## Al₃CuK₂F₁₂ [R3̄m, no. 166]
r²SCAN results
field gradient Vzz (K): -0.182 ×10²¹ V/m²
field gradient's asymmetry (K): 0.00
quadrupole coupling size (K): 0.265 MHz
highest NQR line (K): 0.133 MHz
field gradient Vzz (Cu): 4.66 ×10²¹ V/m²
field gradient's asymmetry (Cu): 0.00

## ZnIr₅Ti₆ [C2/m, no. 12]
r²SCAN results
field gradient Vzz (Zn): 1.67 ×10²¹ V/m²
field gradient's asymmetry (Zn): 0.07
quadrupole coupling size (Zn): 4.92 MHz
highest NQR line (Zn): 1.47 MHz

## MgCaF₄ [C2/c, no. 15]
r²SCAN results
field gradient Vzz (Ca): -1.64 ×10²¹ V/m²
field gradient's asymmetry (Ca): 0.47
quadrupole coupling size (Ca): 1.61 MHz
highest NQR line (Ca): 0.338 MHz
field gradient Vzz (Mg): -0.97 ×10²¹ V/m²
field gradient's asymmetry (Mg): 0.72

## ZnYCsO₃ [Cmcm, no. 63]
r²SCAN results
field gradient Vzz (Zn): -10.1 ×10²¹ V/m²
field gradient's asymmetry (Zn): 0.47
quadrupole coupling size (Zn): 29.8 MHz
highest NQR line (Zn): 8.60 MHz

## AlIn₄Mg₅ [P4/mmm, no. 123]
r²SCAN results
field gradient Vzz (Al): 0.21 ×10²¹ V/m²
field gradient's asymmetry (Al): 0.00
quadrupole coupling size (Al): 0.749 MHz
highest NQR line (Al): 0.225 MHz

## RhNaCs₂I₆ [Fm3̄m, no. 225]
r2SCAN+rVV10 results
field gradient Vzz (Cs): 0.00 ×10²¹ V/m²
field gradient Vzz (Na): 0.00 ×10²¹ V/m²
field gradient Vzz (Rh): 0.00 ×10²¹ V/m²
field gradient Vzz (I): 60.3 ×10²¹ V/m²
field gradient's asymmetry (I): 0.00
quadrupole coupling size (I): 1003 MHz

## YSc2Ga2 [P4/mbm]
r²SCAN results
field gradient Vzz (Ga): 8.91 ×10²¹ V/m²
field gradient's asymmetry (Ga): 0.55
quadrupole coupling size (Ga): 36.8 MHz
highest NQR line (Ga): 19.3 MHz

## CoRh5S8 [F-43m]
r²SCAN results
field gradient Vzz (Co): 0.00 ×10²¹ V/m²

## La₆O₅N [C2/m, no. 12]
r²SCAN results
field gradient Vzz (N): -0.08 ×10²¹ V/m²
field gradient's asymmetry (N): 0.38
quadrupole coupling size (N): 0.038 MHz
highest NQR line (N): 0.032 MHz

## Pa₂RbBr₁₁ [I4/mcm, no. 140]
r2SCAN+rVV10 results
field gradient Vzz (Rb): 1.03 ×10²¹ V/m²
field gradient's asymmetry (Rb): 0.01
quadrupole coupling size (Rb): 3.32 MHz
highest NQR line (Rb): 1.66 MHz
field gradient Vzz (Pa): 17.6 ×10²¹ V/m²
field gradient's asymmetry (Pa): 0.16

## AgPdSc₂ [P4/mmm, no. 123]
r²SCAN results
field gradient Vzz (Sc): 0.03 ×10²¹ V/m²
field gradient Vzz (Pd): -0.59 ×10²¹ V/m²
field gradient's asymmetry (Pd): 0.00
quadrupole coupling size (Pd): 9.49 MHz
highest NQR line (Pd): 2.85 MHz
field gradient Vzz (Ag): 0.31 ×10²¹ V/m²

## TlSrRb₂Sb₂ [Pmc2₁, no. 26]
r2SCAN+rVV10 results
field gradient Vzz (Sr): -3.50 ×10²¹ V/m²
field gradient's asymmetry (Sr): 0.92
quadrupole coupling size (Sr): 25.8 MHz
highest NQR line (Sr): 3.99 MHz
field gradient Vzz (Tl): 12.5 ×10²¹ V/m²
field gradient's asymmetry (Tl): 0.47

## C₁₄H₁₆O₈S [P2₁, no. 4]
r2SCAN+rVV10 results
field gradient Vzz (S): 8.17 ×10²¹ V/m²
field gradient's asymmetry (S): 0.05
quadrupole coupling size (S): 13.7 MHz
highest NQR line (S): 6.86 MHz

## Au₆Rb₁₂O [R3̄, no. 148]
r²SCAN results
field gradient Vzz (O): 0.77 ×10²¹ V/m²
field gradient's asymmetry (O): 0.00
quadrupole coupling size (O): 0.475 MHz
highest NQR line (O): 0.143 MHz

## Ba₅PN₅ [C2/m, no. 12]
r²SCAN results
field gradient Vzz (P): 0.71 ×10²¹ V/m²
field gradient's asymmetry (P): 0.14

## Sn₂In₈Mg [C2/m, no. 12]
r²SCAN results
field gradient Vzz (Mg): 0.66 ×10²¹ V/m²
field gradient's asymmetry (Mg): 0.41
quadrupole coupling size (Mg): 3.15 MHz
highest NQR line (Mg): 0.917 MHz
field gradient Vzz (Sn): 5.82 ×10²¹ V/m²
field gradient's asymmetry (Sn): 0.31